| Formula | Space group | Method | Result |
|---|---|---|---|
| BaNi2Ga9 | P6/mmm | DFT-r2SCAN | reflectivity at 450 nm 68 %; reflectivity at 550 nm 69 %; reflectivity at 633 nm 67 %; reflectivity at 650 nm 68 % |
| triclinic C₁₄H₂₀Cl₄N₂O₄U | P-1, #2 | DFT-r2SCAN | r²SCAN energy gap without spin-orbit interaction 2.29 eV |
| rhombohedral Rb₃VTeSe₃ | R3m, #160 | r2SCAN+rVV10 shifted to the HSE06 gap | calculated offset of the absorption onset above the band gap 0.03 eV; direct absorption onset at α = 10 μm⁻¹ 2.28 eV; 589 nm absorption coefficient due to k-conserving transitions 1.6 per μm; ideal solar cell efficiency for a 0.5 μm thick absorber with direct absorption only 20.8 % |
| monoclinic K₃PaGe₂Te₆ | C2/m, #12 | r2SCAN+rVV10 | average net Bader charge per K atom 0.78 e; average net Bader charge per Pa atom 1.90 e; average net Bader charge per Ge atom 0.55 e; average net Bader charge per Te atom -0.89 e |
| cubic Zr-Co-Zn-In compound ZrCoZnIn | F-43m, #216 | DFT-r2SCAN | ε1 at 633 nm 4.0; imaginary relative permittivity (2nk) at 633 nm 20 |
| tetragonal V-In-Sn compound VInSn₄ | P4/mcc, #124 | DFT-r2SCAN | electronic density of states N(EF) with SO coupling 0.43 per eV per atom |
| triclinic Mo-Al compound Mo₂Al₁₃ | P-1, #2 | DFT-r2SCAN | formation enthalpy -0.1 eV/atom |
| cubic Ba₆Ga₂NF | Fm-3m, #225 | r2SCAN+rVV10 | calculated VBM–CBM gap 0.0 eV |
| tetragonal Ca-Pd-Zn compound Ca₂PdZn | P4/mmm, #123 | DFT-r2SCAN | Fermi-level density of states 0.63 per eV per atom |
| CsVO2(SeO3) | P21 | DFT-HSE06 | calculated smallest direct gap 4.53 eV; bandgap calculated with spin–orbit coupling (SOC) 4.50 eV |
| monoclinic Sr-Cu-Zn compound Sr₄Cu₂Zn₃ | C2/m, #12 | DFT-r2SCAN | volume-specific absorption cross-section σ_abs/V of a small sphere in H₂O (400–700 nm) 36 μm²/μm³; volume-specific absorption cross-section σ_abs/V of a small sphere in H₂O (700–1350 nm) 5.3 μm²/μm³ |
| monoclinic lithium copper neptunium selenide (Li₂Cu₂NpSe₄) | C2/m, #12 | r2SCAN shifted to the HSE06 gap | calculated offset of the absorption onset above the band gap 0.21 eV; direct absorption onset at α = 10 μm⁻¹ 1.99 eV; 589 nm absorption coefficient due to k-conserving transitions 13 per μm; ideal solar cell efficiency for a 0.5 μm thick absorber with direct absorption only 23.8 % |
| monoclinic rubidium lithium lead chloride (RbLiPbCl₄) | P2₁/m, #11 | r2SCAN+rVV10 | mean atomic volume 27 Å³/atom |
| orthorhombic Sr-Rh-Pd-In compound Sr₂RhPdIn₄ | Amm2, #38 | DFT-r2SCAN | principal EFG component Vzz at the Rh site 5.88 ×10²¹ V/m²; ηQ(Rh) 0.27; principal EFG component Vzz at the Pd site 8.21 ×10²¹ V/m²; ηQ(Pd) 0.21; Pd NQCC (absolute value) 131 MHz; max. NQR freq. (Pd) 38.9 MHz |
| tetragonal V-Mn-Ru compound V₂MnRu | P4/mmm, #123 | DFT-r2SCAN | total magnetic moment per atom 0.1 μB/atom |
| trigonal Rb-Na-Tl-Bi compound Rb₃Na₂TlBi₂ | P3m1, #156 | r2SCAN with spin–orbit coupling | r²SCAN bandgap including SOC 0.36 eV |
| antiperovskite Sc3InB | Pm-3m | DFT-r2SCAN | closest Sc–B contact distance 2.34 Å; closest Sc–In contact distance 3.31 Å |
| orthorhombic Sr₂CdAsP | Cmc2₁, #36 | r2SCAN+rVV10 | bulk modulus 48 GPa |
| BaZr(PO4)2 | P-3m1 | DFT-r2SCAN | Ba 5p electron count per atom (filled states) 6.0; band center ε_5p − E_VBM of occupied Ba states -10.28 eV; Zr 4d electron count per atom (filled states) 1.7; band center ε_4d − E_VBM of occupied Zr states -4.22 eV; P 3p electron count per atom (filled states) 1.0; band center ε_3p − E_VBM of occupied P states -4.83 eV |
| SrAuSi | P213 | DFT-r2SCAN | electronic density of states N(EF) with SO coupling 0.21 per eV per atom |
| RuRh2Ga3 | P-3m1 | DFT-r2SCAN | interband contribution to ε2 at 3 eV 12; interband contribution to ε2 at 5 eV 4.9 |
| trigonal SrGaAtO₆ | P-31c, #163 | DFT-r2SCAN | formation enthalpy -1.5 eV/atom |
| orthorhombic VSi₂O₆ | Pbca, #61 | DFT-HSE06 | calculated VBM–CBM gap 2.8 eV |
| monoclinic cesium copper telluride (CsCuTe) | C2/m, #12 | r2SCAN+rVV10 | Cu NQCC (absolute value) 48.8 MHz; max. NQR freq. (Cu) 24.5 MHz; principal EFG component Vzz at the Te site -14.4 ×10²¹ V/m²; ηQ(Te) 0.67 |